Computed values

At the rev-vdW-DF2 level, BNbO<sub>4</sub> [Cmmm] shows a direction-averaged hole mass m<sub>h</sub> (harmonic mean) of 0.562 m₀. According to DFT (PBEsol), scandium gallium aluminum nitride (Sc<sub>2</sub>GaAlN<sub>4</sub>) [Imm2] (ε_[010] = +1%, uniaxial) has a direction-averaged hole mass m<sub>h</sub> (harmonic mean) of 0.331 m₀, an elastic strain energy of 0.897 meV/atom and a uniaxial stress σ (positive in tension) of 2.817 GPa. At the DFT (PBEsol) level, Y<sub>2</sub>GeSiO<sub>7</sub> [C2/m] (ε_[100] = -1%, uniaxial) (remark: doubtful) shows a direction-averaged hole mass m<sub>h</sub> (harmonic mean) of 2.946 m₀. According to r2SCAN meta-GGA, lead tin titanium oxide (Pb<sub>2</sub>SnTiO<sub>6</sub>) [Fm-3m] (at 1.5 GPa) has a direction-averaged hole mass m<sub>h</sub> (harmonic mean) of 0.565 m₀. According to r2SCAN meta-GGA, potassium silver vanadium sulfide (K<sub>2</sub>AgVS<sub>4</sub>) [Fddd] has a direction-averaged hole mass m<sub>h</sub> (harmonic mean) of 1.239 m₀. At the DFT (PBEsol) level, cadmium zinc telluride (Cd<sub>2</sub>ZnTe<sub>3</sub>) [Cm] (Cm site ordering) shows a direction-averaged hole mass m<sub>h</sub> (harmonic mean) of 0.155 m₀ and a ΔE relative to the Imm2 configuration of 4.638 meV/atom. According to DFT (PBEsol), scandium indium oxide (ScInO<sub>3</sub>) [R3c] (under biaxial strain of +1.5% in the (10-10) plane) has a direction-averaged hole mass m<sub>h</sub> (harmonic mean) of 1.697 m₀, an elastic strain energy of 4.007 meV/atom and an average in-plane stress (tensile positive) of 3.739 GPa. At the DFT (PBEsol) level, AlBN2 [Cm] (remark: doubtful) shows a direction-averaged hole mass m<sub>h</sub> (harmonic mean) of 0.939 m₀.